Task: estimate the rev-vdW-DF2 result for a 2-atom W cluster on Si(100)-(2×1), with one H on each dimer atom (lowest form found, including any reaction with the surface) (remark: the same calculation in r2SCAN+rVV10 missed its lab check; it reacts with the surface, and a lower structure may well be missing).
Answer: formation energy per atom with respect to bulk metal 2.86 eV and Eb/n relative to isolated gas-phase atoms (positive = bound) 5.87 eV